DFT results

- B2NP [R3m, rhombohedral], under biaxial strain of +1.6% in the (11-20) plane: GFN1-xTB (tight binding) E_strained − E_unstrained 7.507 meV atom⁻¹, average in-plane stress (tensile positive) 8.109 GPa